* Co2SeS (P2): r2SCAN+rVV10 average atomic basin volume of cobalt from Bader analysis 11.5 Å^3, average atomic basin volume of selenium from Bader analysis 25.0 Å^3, average atomic basin volume of sulfur from Bader analysis 22.0 Å^3
* antimony pentafluoride (SbF5) (I4/m): r2SCAN+rVV10 shifted to the HSE06 gap long-wavelength refractive index 1.50, clamped-ion dielectric permittivity ε(∞) 2.24, index of refraction at 589 nm 1.51, static electronic birefringence 0.039, optical anisotropy Δn (589 nm) 0.041, Abbe number 70
* Ba4SrGa5Sn (P-6m2): DFT (r2SCAN) average interband contribution to Im(ε) in the 800–2500 nm range 20
* Fr2NaNpCl6 (Fm-3m): r2SCAN+U μ_0M_s 0.14 T
* MgZr6Sb2 (P-62m): DFT (r2SCAN) number of 4d electrons per zirconium atom in filled states 3.2, centroid of the occupied Zr 4d PDOS (EF = 0) -1.29 eV, number of 5s electrons per antimony atom in filled states 1.5, centroid of the occupied Sb 5s PDOS (EF = 0) -10.07 eV, number of 5p electrons per antimony atom in filled states 3.7, centroid of the occupied Sb 5p PDOS (EF = 0) -3.44 eV
* ScZr2Rh5 (Pbam): DFT (r2SCAN) avg. Bader charge (Sc) 1.56 e, avg. Bader charge (Zr) 1.68 e, avg. Bader charge (Rh) -0.99 e
* BaFe2Nb2O9 (Fmm2): r2SCAN+U hydrostatic pressure coefficient of the energy gap 0.6 meV/GPa, calculated band gap volume deformation potential -0.09 eV, calculated volume deformation potential of the minimum direct band gap -0.01 eV, log-log slope of magnetic moment versus volume 0.15, hydrostatic bulk modulus 155 GPa
* Li2Tl2PaSe4 (C2/m): r2SCAN+rVV10 largest local spin moment inside an integration sphere 0.97 Bohr magnetons
* Nb2BS MAX phase: DFT (r2SCAN) average interband contribution to Im(ε) in the 800–2500 nm range 33
* Ba2Sr2Y2Cu6O13 (Fmm2): DFT (r2SCAN) modulus of rigidity 51.8 GPa, E 135 GPa, Poisson ratio 0.30, density ρ 5.93 g/cm³, hydrostatic bulk modulus 108 GPa, universal anisotropic index 1.2
* BaRh6As4 (P-6m2): DFT (r2SCAN) interband imaginary permittivity ε″ at 3 eV 14, interband imaginary permittivity ε″ at 5 eV 8.4
* Sc5MgCu4 (P4/mmm): DFT (r2SCAN) mean atomic volume 18.3 A^3/atom
* Li3Sc(BO3)2 (P21/c): DFT (r2SCAN) electron effective mass m* 2.50 m_0
* NbMnPd6 (P4/mmm): DFT (r2SCAN) L* value 84, CIE a* -2, b* 2, colour coordinate C* (CIELAB) 3
* LaMgZn2Ge2 (P-3m1): DFT (r2SCAN) density of states at the Fermi level 0.29 per eV per atom
* BaRh2O4 (Pmmn): DFT (r2SCAN) shortest Rh–O bond length 2.04 Å, shortest Ba–O bond length 2.55 Å